cubic CdO2 (Pa-3): theory against experiment

Lattice constant a. Calculations give 5.313 Å with DFT (r2SCAN), 5.315 Å with DFT (PBEsol) and 5.318 Å with hybrid DFT (HSE06). In the lab it is 5.31 Å (cP12), 5.313 Å (cubic) and 5.27 Å (pyrite type).